We ran r2SCAN on V_Si in beta-N$_4$Si$_3$ [P6$_3$/m, no. 176] (q = -4) (remark: a lower structure may have been missed; this charge state may not be the stable one) and found that its distance from the vacant site to N (the nearest N) is 1.82 Å, its distance from the vacant site to N (the 2nd nearest N) is 1.87 Å and its distance from the vacant site to N (the 3rd to 4th nearest N) is 1.94 Å. We ran r2SCAN on Mo [Im-3m] (remark: not checked against measurements) and found that its bulk ballistic conductance per area at 300 K (along [10-1]) is 1.15 ×10¹⁵ S/m². We ran r2SCAN+rVV10 on the reaction Hf(MeCp)2Me(OMe) → C14H19HfO* + H* (by C-H scission; Hf(MeCp)2Me(OMe) = methoxo(methyl)bis(methylcyclopentadienyl)hafnium) at a full inhibitor layer of 3-hexyne (bound by hexyne → C6H9* + ½ H2; 3.4 per nm²) on bare tungsten(110) (1.48 nm² supercell) and found that its reacting C-H distance at the transition state is 2.03 Å, its reacting H-W distance at the transition state is 1.92 Å and its reacting C-W distance at the transition state is 3.35 Å. When a C atom (in C16H41N4Nb; bonded to 2 H, N and C; C-N 1.46 Å, C-C 1.53 Å; one of 5 alike) of reacted Nb(NtBu)(NEt2)3 (turned into C16H41N4Nb (with H2 from the slab, on O)) on α-cristobalite SiO$_2$(101) surface with 4.9 single silanol groups per nm² (adsorbed at an areal density of 0.61/nm²) is calculated with r2SCAN ΔSCF on r2SCAN+rVV10 geometries (remark: its lab check passed, but had no case like this; other products may be lower), the core-level C 1s binding energy (from the vacuum level of the adsorbate-free surface, calibrated to one measured line) is 291.56 eV. We ran r2SCAN + spin-orbit coupling on CsCl-type RuSi [Pm-3m] (r2SCAN structure) and found that its ballistic conductance per area (across the (001) plane) is 0.418 ×10¹⁵ S/m², its ballistic conductance per area (across the (110) plane) is 0.409 ×10¹⁵ S/m² and its ballistic conductance per area (across the (111) plane) is 0.413 ×10¹⁵ S/m². When a free-standing (001) slab of monoclinic (P21/c) Hf$_{0.5}$Zr$_{0.5}$O$_2$ with 6 cation layers (alternating Hf and Zr planes, +3% biaxial strain, clean surfaces) is calculated with r2SCAN+rVV10 (remark: not checked against measurements), the mean bond length in cation layer 1 (counted from the surface, mean of both faces) is 2.058 Å, the mean bond length in cation layer 2 (counted from the surface, mean of both faces) is 2.117 Å and the mean bond length in cation layer 3 (counted from the surface, mean of both faces) is 2.140 Å. We ran rev-vdW-DF2 on the reaction N2H4* + F* → NH2NH* + HF* on Ru(0001) and found that its N-H distance in the transition state (breaking bond) is 1.68 Å, its H-F distance in the transition state (forming bond) is 0.98 Å, its magnitude of the transition state's imaginary frequency (rigid slab) is 128 cm-1, its net Bader charge on the adsorbate in the transition state is -0.35 e and its zero-point correction to the forward barrier is -0.07 eV. We ran r2SCAN+rVV10 on a parallel-plate capacitor of wurtzite-type Al$_{0.67}$Sc$_{0.33}$N(0001) with both Au(111) plates grounded (8-cation-layer monodomain film, minority cations ordered in zigzag chains, sharp interfaces, fcc Au electrodes strained to the film lattice, layer index increasing in the direction of the polarization) (remark: not checked against measurements; an electrode reconstructed) and found that its out-of-plane polar cation-anion offset in cation plane 1 is 0.42 Å, its out-of-plane polar cation-anion offset in cation plane 2 is 0.47 Å, its out-of-plane polar cation-anion offset in cation plane 3 is 0.47 Å, its out-of-plane polar cation-anion offset in cation plane 4 is 0.47 Å, its out-of-plane polar cation-anion offset in cation plane 5 is 0.47 Å and its out-of-plane polar cation-anion offset in cation plane 6 is 0.47 Å. When an In atom (bonded to 6 O; 2.75 Å from the defect) at interstitial H (charge -1; as a hydroxyl; nearest metals Ga at 2.5 Å, Zn at 2.6 Å, Zn at 2.7 Å, In at 2.7 Å and Zn at 2.8 Å) in a-InGaZnO$_4$ cooled at a rate of 270 × 10¹² K/s is calculated with r2SCAN (remark: not checked against measurements; a learned potential made the glass; it may ionize in a larger cell; metals trap two of the electrons, and in HSE06 such forms are almost never as stable as charge +1; includes a lasting rearrangement of the glass; without the cell's charged background, about 0.2 eV higher per unit of positive charge; with the core hole its sign may differ), the initial-state In 1s binding-energy shift (relative to its element's mean in the defect-free film) is 0.37 eV and the initial-state In 1s binding-energy shift (relative to the same atom without the defect) is 0.42 eV. We ran r2SCAN+rVV10 on r2SCAN geometries on one impact of a neutral 25 eV Ar atom on pristine (-111) facet of m-HfO$_2$ (incident along the normal, aimed at a point 0.1 Å from the highest atom, which is O, on a line that passes 0.10 Å from O at the top and 1.82 Å from Hf 0.9 Å below the top, slab at 0 K, at the moment of the greatest force on the projectile) (remark: not checked against measurements; one trajectory, not a mean) and found that its potential energy (relative to the slab at rest and the projectile far away) is 9.88 eV. We ran PBEsol + Boltzmann transport on BNi$_4$Y [P6/mmm, no. 191] (remark: the same calculation in r2SCAN missed its lab check) and found that its phonon-limited resistivity at 673 K (along a) is 70.9 μΩ cm, its phonon-limited resistivity at 673 K (along c) is 24.6 μΩ cm and its phonon-limited resistivity at 673 K (averaged over directions) is 43.6 μΩ cm. We ran r2SCAN ΔSCF on r2SCAN+rVV10 geometries on a Ru atom (bonded to 8 C) of intact adsorbed RuCpEt(CO)2 on amorphous Al$_2$O$_3$ surface at a coverage of 7.2 OH per nm² (adsorbed at an areal density of 0.90/nm²) (remark: not checked against measurements; one small patch, and a learned potential made the glass; the surface is metastable, as it has a lower form; less sure for a transition metal in a compound) and found that its core-level Ru 3d5/2 binding-energy shift (relative to Ru bonded to 8 C in gaseous RuCpEt(CO)2) is -0.03 eV, its initial-state part of the Ru 3d5/2 shift (relative to Ru bonded to 8 C in gaseous RuCpEt(CO)2) is 0.76 eV and its final-state (screening) part of the Ru 3d5/2 shift (relative to Ru bonded to 8 C in gaseous RuCpEt(CO)2) is -0.79 eV. We ran HSE06 on r2SCAN geometries on a Zn atom (neighbours O at 1.86, 1.96 and 2.02 Å; nearest metal Zn at 2.99 Å; 2.1 Å from the defect) at an O vacancy (charge +1; the missing O was bonded to 1 Ga and 3 Zn; nearest metals Zn at 1.9 Å, Zn at 1.9 Å, Ga at 2.0 Å, Zn at 2.1 Å and Zn at 3.7 Å) in amorphous gallium-zinc oxide (1:1 Ga:Zn) (remark: a learned potential made the glass; this form is never the stable one in HSE06) and found that its net s spin on the atom (in its PAW sphere) is 0.011 electrons, its net p spin on the atom (in its PAW sphere) is 0.016 electrons and its net d spin on the atom (in its PAW sphere) is 0.009 electrons. We ran r2SCAN+rVV10 on in-plane O_Te + V_Te pair in a suspended 2H-MoTe$_2$ monolayer (remark: not checked against measurements) and found that its binding energy (positive if they attract) (between neutral defects) is 0.08 eV. When an O atom (neighbours Ga at 1.85 Å (which has 4 O), Ga at 1.86 Å (4 O), In at 2.30 Å (6 O); 2.38 Å from the defect) at an O vacancy (charge 0; the missing O was bonded to 1 In and 3 Ga; nearest metals Ga at 1.4 Å, Ga at 1.5 Å, Ga at 2.4 Å, In at 2.4 Å and Ga at 3.2 Å) in amorphous In-Ga-Zn oxide (In:Ga:Zn = 1:3:2) is calculated with r2SCAN with a full core hole (remark: such values missed their lab check; a learned potential made the glass), the shift of the onset of the O K-edge absorption (relative to the same atom without the defect) is -0.11 eV and the shift of the centroid of the O K-edge absorption (relative to the same atom without the defect) is -0.22 eV. When the gas-phase reaction AlCpI2 → AlI2 + Cp is calculated with a collision-limit estimate on ωB97M(2)//PBE0-D3(BJ) with Lindemann falloff (remark: not checked against measurements), the log10 of an upper bound on the rate constant in s⁻¹ (300 °C, in 100 Pa of N2) is -10.4. When the aqueous cleavage of the Si-O bond of Si(OH)2-O in the ring Si(OH)2O(Si(OH)2O) (a cluster model of strained SiO2) by acid hydrolysis with H3O⁺ (extra explicit waters: 3, etchant: 1 M, mechanism: associative) is calculated with LC-ωPBE-D3(BJ)/SMD//B3LYP-D4 (remark: this method missed its lab check; the vibrations don't confirm a saddle; probably too high, as the hydronium must stay beside the bond), the Gibbs energy of the second transition state relative to the separated reactants (Si-O breaks and 2 H transfers, 25 °C) is 44.3 kJ/mol. We ran rev-vdW-DF2 on SiClOH_ads → SiOH_ads + Cl_ads on silicon-terminated tetragonal WSi$_2$(112) (remark: this method missed its lab check) and found that its activation barrier from the adsorbed reactant is 0.35 eV. We ran HSE06 on r2SCAN geometries (VASP) on Sb on P's site at the coherent twin boundary on (111) in InP [F-43m] (a rotation twin, charge 0, relative to its site in the bulk) (remark: not checked against measurements) and found that its site energy (1.3 Å from the fault's middle towards the cation face, in hexagonal stacking) is -0.002 eV and its site energy (2.1 Å from the fault's middle towards the anion face, in cubic stacking) is -0.001 eV. We ran r2SCAN+rVV10 on wurtzite AlN with Gd on 33.3% of the cation sites ((0001) film at -1% biaxial strain, one quasi-random Al32Gd16N48 cell, uniform polarization reversal through the layered hexagonal structure) and found that its spontaneous polarization (half the charge switched along c) is 113.8 μC/cm², its mean travel of the anions relative to the cations is 1.215 Å and its effective charge of an anion over its travel is -2.94 e. When an O atom (neighbours Ga at 1.84 Å (which has 4 O), In at 2.10 Å (4 O), In at 2.20 Å (5 O); 2.59 Å from the defect) at an O vacancy holding one H (charge -1; as H on metal; the missing O was bonded to 2 In and 2 Zn; nearest metals Zn at 1.5 Å, Zn at 2.1 Å, In at 2.5 Å, In at 2.5 Å and In at 2.9 Å) in a-InGaZnO (In:Ga:Zn = 2:1:1) is calculated with HSE06 ΔSCF on r2SCAN geometries (remark: not checked against measurements; a learned potential made the glass; it may ionize in a larger cell; metals trap two of the electrons, and in HSE06 such forms are almost never as stable as charge +1; includes a lasting rearrangement of the glass; without the cell's charged background, about 0.2 eV higher per unit of positive charge), the core-level O 1s binding-energy shift (relative to its element's mean in the defect-free film) is 0.52 eV. When the clean GaAs(110) surface after uptake of 11.8 Cl atoms/nm² (1.35 nm² surface cell) is calculated with HSE06//r2SCAN+rVV10 (remark: a rebuilt layer, which a real surface needn't reach; r2SCAN+rVV10 missed its lab check on level shifts), the highest occupied level of the slab (relative to vacuum) is -6.53 eV and the lowest unoccupied level of the slab (relative to vacuum) is -5.08 eV. When the bound O–vacancy pair, with the vacancy on the Si site, in Ni$_3$Si [Pm-3m, no. 221] (O coordination: 4 Ni, incl. E$_f$(V_Si) vs. elemental Si, O source: O$_2$ gas) is calculated with PBEsol on rescaled r2SCAN geometries (remark: not checked against measurements), the solution energy (without zero-point energy) is 3.59 eV and the solution energy (with zero-point energy from r2SCAN) is 3.61 eV. When splitting of chemisorbed SiHBr into adsorbed SiBr and a hydrogen adatom on Si-terminated C54-type TiSi$_2$(111) is calculated with r2SCAN+rVV10//rev-vdW-DF2 (remark: the same calculation in rev-vdW-DF2 missed its lab check), the activation barrier from the adsorbed reactant is 0.64 eV.